Calculated properties

| Crystal | Space group | Method | Remark | Result |
|---|---|---|---|---|
| cubic InP (110) covered by pyrochlore Lu2Sn2O7 (110) | - | r2SCAN+rVV10 | - | work of separation 0.927 J/m²; shortest distance across 1.63 Å; interface dipole -0.714 eV |
| tetragonal Ag4SiO4 (110) covered by orthorhombic W2C (010) | - | r2SCAN+rVV10 | - | shortest distance across 2.09 Å; interface dipole 0.648 eV |
| tetragonal RbN3 (100) covered by orthorhombic Mo2C (101) | - | r2SCAN+rVV10 | - | shortest distance across 2.22 Å; interface dipole 1.69 eV |
| Hg0.3125Cd0.6875Se/ZnTe heterojunction, strained to CdSe0.75Te0.25 (110) | - | HSE06 with spin–orbit coupling | - | electron barrier from the first layer into the second 1.54 eV; hole barrier from the first layer into the second -0.533 eV; theoretical first layer's gap 0.724 eV; theoretical second layer's gap 1.73 eV |
| HfSe3/ZrSSe bilayer | - | HSE06 with r2SCAN's spin-orbit shift | - | theoretical lower sheet's gap 1.38 eV; theoretical upper sheet's gap 1.05 eV |
| film of pyrite-type RuTe2 (111) on hexagonal MoTe2 (0001) | - | r2SCAN+rVV10 with HSE06 band edges | - | valence offset (film less substrate) -0.474 eV; conduction offset (film less substrate) -0.981 eV |
| P21/m TiS3(001) on Imma Zn2SnO4(010) [spinel (110)] | - | r2SCAN+rVV10 | - | work of separation 0.455 J/m²; shortest distance across 2.88 Å; interface dipole -0.780 eV |
| Ag4Cd3Sn | Pmma | DFT (r2SCAN) | - | volume 19.4 Å³/atom |
| film of monoclinic PbTi3O7 (101) on rhombohedral RbYS2 (11-20) | - | r2SCAN+rVV10 with HSE06 band edges | - | valence offset (film less substrate) -1.16 eV; conduction offset (film less substrate) -1.09 eV |
| HfB2–AlGaAs2 (110) interface | - | DFT (r2SCAN) | - | interface energy 1.76 J/m² |
| Ba3GaO5 | I4/mcm | DFT (r2SCAN) | - | largest atomic moment 0.50 μB; magnetisation 0.08 T; size of the spin polarisation at Fermi level 100 %; lead of parallel spins over the best other order 24 meV per magnetic atom |
| film of wurtz-stannite Cu2CdSiS4 (010) on hexagonal ZnS (10-10) | - | r2SCAN+rVV10 with HSE06 band edges | - | valence offset (film less substrate) 0.569 eV; conduction offset (film less substrate) -0.515 eV |
| SiC (110) (F-43m) covered by cubic SrO (100) | - | r2SCAN+rVV10 | - | work of separation 0.984 J/m²; shortest distance across 1.64 Å; interface dipole -2.07 eV |
| P21/c Pd7Se2(100) on P21/c MoO2(010) | - | r2SCAN+rVV10 | - | work of separation 1.02 J/m²; shortest distance across 2.05 Å; contact potential -0.979 eV |
| Pm-3m ZrRh3(100) on F-43m LiAlGe(100) | - | r2SCAN+rVV10 | - | shortest distance across 2.41 Å; interface dipole 0.775 eV |
| Ti3SnO8 | Cmmm | DFT (r2SCAN) | - | formation energy -2.93 eV/atom |
| I4/mcm Ta2Si(112) on R-3m Sb2Te3(0001) | - | r2SCAN+rVV10 | this method failed a lab check: work of separation | work of separation 2.01 J/m² |
| half-Heusler ThNiSn (110) covered by fcc Pd (110) | - | r2SCAN+rVV10 | - | shortest distance across 2.57 Å; interface dipole 1.48 eV |
| cubic CdSe (110) covered by pyrochlore Bi2Ir2O7 (110) | - | r2SCAN+rVV10 | - | shortest distance across 2.21 Å; interface dipole -0.518 eV |
| P63mc AlN(11-20) on P42/mbc SeO2(100) | - | r2SCAN+rVV10 with HSE06 band edges | - | valence offset (film less substrate) 1.59 eV; conduction offset (film less substrate) 2.21 eV |
| Cmcm ZrSi2(010) on Fd-3m Gd2Ti2O7(100) | - | r2SCAN+rVV10 | - | shortest distance across 2.23 Å; interface dipole -0.0936 eV |
| Im-3m Nb(110) on P-3m1 HfS2(0001) | - | r2SCAN+rVV10 | this method failed a lab check: work of separation | work of separation 1.92 J/m² |
| P-3m1 ZrTe2(0001) on Fm-3m BaSe(100) | - | r2SCAN+rVV10 with HSE06 band edges | this method failed a lab check: a barrier's change between two metals on one substrate | electron barrier 2.23 eV; hole barrier 0.439 eV |
| fcc Cu (100) covered by fcc Pd (100) | - | r2SCAN+rVV10 | - | work of separation 3.72 J/m²; shortest distance across 2.45 Å; contact potential 0.508 eV |
| Pmc21 AlInN2(100) [wurtzite (11-20)] on R-3m CdCN2(11-20) | - | r2SCAN+rVV10 with HSE06 band edges | - | valence offset (film less substrate) 0.882 eV; conduction offset (film less substrate) -0.200 eV |
| Fm-3m Ag(111) on R-3c Ga2O3(0001) | - | r2SCAN+rVV10 with HSE06 band edges | this method failed a lab check: a barrier's change between two metals on one substrate | electron barrier 1.75 eV; hole barrier 2.88 eV |
| orthorhombic Ta5B6 (111) covered by bcc Li (110) | - | r2SCAN+rVV10 | - | work of separation 2.45 J/m²; shortest distance across 2.18 Å; contact potential -1.14 eV |
| bcc W (110) covered by TaN (10-10) (P-6m2), lattice match 4 | - | r2SCAN+rVV10 | - | work of separation 3.63 J/m²; shortest distance across 2.01 Å; contact potential 0.442 eV |
| Sb (01-12)/1L ZrS3 contact | - | r2SCAN+rVV10 with HSE06 band edges | this method failed a lab check: a barrier's change between two contacts, against spectra | electron barrier 0.121 eV; hole barrier 1.90 eV |
| NiOs on amorphous Al2O3 | - | DFT (r2SCAN) | a learned potential made the glass; this method failed a lab check: effective work function on HfO₂ | effective work function 4.50 eV |
| rhombohedral YOF (0001) covered by cubic SrTiO3 (100) | - | r2SCAN+rVV10 | - | work of separation 0.535 J/m²; shortest distance across 2.09 Å; interface dipole 0.209 eV |
| ZrPdGe | Pnma | DFT (r2SCAN) | - | density 8.73 g/cm³; energy above competing phases -150 meV/atom; cohesive energy 5.51 eV/atom; states at Fermi level 0.06 per eV per atom |